Calculated properties

| crystal | case | theory | remark | result |
|---|---|---|---|---|
| bare W(110) | isopropoxodimethylaluminium adsorbed, 1.13 nm² cell | r2SCAN+rVV10 | - | shift in the slab cell's dipole moment caused by adsorption (positive end towards vacuum counted as positive) 0.53 e Å; work-function shift on adsorption -0.86 eV; vibrational zero-point term in the adsorption energy 0.00 eV; entropy change upon adsorption within the harmonic approximation, T = 250 °C, p = 1 bar -227 J/(mol K) |
| β-Si3N4(0001) with 6.0 Si-H and 6.0 NH per nm² | HfCl4 adsorbed, 1.50 nm² cell | r2SCAN+rVV10 | - | shift in the slab cell's dipole moment caused by adsorption (positive end towards vacuum counted as positive) -0.42 e Å; vibrational zero-point term in the adsorption energy 0.00 eV; entropy change upon adsorption within the harmonic approximation, T = 250 °C, p = 1 bar -162 J/(mol K) |
| amorphous SiO2 with 4.1×10¹⁴ OH/cm² | diethyl sulfide adsorbed, A = 1.45 nm² per cell | r2SCAN+rVV10 | one patch of a glass that a learned potential made; the slab has a lower form | shift in the slab cell's dipole moment caused by adsorption (positive end towards vacuum counted as positive) 0.08 e Å; vibrational zero-point term in the adsorption energy 0.03 eV; entropy change upon adsorption within the harmonic approximation, T = 250 °C, p = 1 bar -150 J/(mol K) |
| Si(100)-(2×1), with one H on each dimer atom | tetrakis(dimethylamido)molybdenum adsorbed, 1.18 nm² cell | r2SCAN+rVV10 | an electron probably moves on adsorption | shift in the slab cell's dipole moment caused by adsorption (positive end towards vacuum counted as positive) 0.59 e Å; vibrational zero-point term in the adsorption energy 0.04 eV; entropy change upon adsorption within the harmonic approximation, T = 250 °C, p = 1 bar -197 J/(mol K) |
| bare Ru(0001) | C6H6 adsorbed, 1.01 nm² cell | r2SCAN+rVV10 | - | shift in the slab cell's dipole moment caused by adsorption (positive end towards vacuum counted as positive) 0.56 e Å; work-function shift on adsorption -1.04 eV; vibrational zero-point term in the adsorption energy -0.08 eV; entropy change upon adsorption within the harmonic approximation, T = 250 °C, p = 1 bar -166 J/(mol K) |
| amorphous HfO2 with 6.7×10¹⁴ OH/cm² | (dimethylamino)trimethylsilane adsorbed, A = 1.19 nm² per cell | r2SCAN+rVV10 | one patch of a glass that a learned potential made | shift in the slab cell's dipole moment caused by adsorption (positive end towards vacuum counted as positive) 0.22 e Å; vibrational zero-point term in the adsorption energy 0.09 eV; entropy change upon adsorption within the harmonic approximation, T = 250 °C, p = 1 bar -215 J/(mol K) |
| TiN(100) (clean surface) | 1,2,4-triazole adsorbed, A = 1.16 nm² per cell | r2SCAN+rVV10 | - | shift in the slab cell's dipole moment caused by adsorption (positive end towards vacuum counted as positive) 0.01 e Å; work-function shift on adsorption -0.03 eV; vibrational zero-point term in the adsorption energy 0.03 eV; entropy change upon adsorption within the harmonic approximation, T = 250 °C, p = 1 bar -165 J/(mol K) |
| amorphous Al2O3 with 7.2×10¹⁴ OH/cm² | H2 adsorbed on a full inhibitor layer of methanesulfonic acid (bound by MeSO3H + OH* → CH3SO3* + H2O; 3.6 per nm²), A = 1.11 nm² per cell | r2SCAN+rVV10 | one patch of a glass that a learned potential made; the reference surface relaxed to a lower form; the slab has a lower form | shift in the slab cell's dipole moment caused by adsorption (positive end towards vacuum counted as positive) -0.01 e Å; vibrational zero-point term in the adsorption energy 0.06 eV; entropy change upon adsorption within the harmonic approximation, T = 250 °C, p = 1 bar -73 J/(mol K) |